Calculated properties

RPBE predicts that the sulfur-containing Σ = 13 (431)[1̄11] symmetrical tilt boundary in body-centred cubic Mo (0.99 solute atoms per nm²) (remark: the same calculation in r2SCAN missed its lab check) has an E_seg at the most stable site (reference: most stable site in bulk Mo, negative = bound) of -1.83 eV.